At the RPBE level, platinum diffusion along the CSL heterointerface of Cu(111) and β-phase Si3N4(0001) (matched at 9:1 surface cells, rotated by 0°, Si3N4 strained by -0.3% and -0.3%) (remark: the same calculation in r2SCAN missed its lab check; an idealized interface) shows a substitutional Pt energy relative to the most stable Pt site there of 0.00 eV, an energy difference between the substitutional Pt–vacancy pair on Cu sites and the most stable state of Pt there of 0.60 eV and an energy of the Pt interstitial/interstitialcy relative to the lowest-energy Pt configuration there of 0.29 eV.

According to PBEsol, Pt diffusion along the coincidence interface of Ru(0001) with Ti-terminated TiN(111) (matched at 16:13 surface cells, rotated by 13.9°, TiN strained by 0.3% and 0.3%) (remark: the same calculation in r2SCAN missed its lab check; an idealized interface) has a substitutional Pt energy relative to the most stable Pt site there of 0.00 eV and an energy difference between the substitutional Pt–vacancy pair on Ru sites and the most stable state of Pt there of 1.74 eV.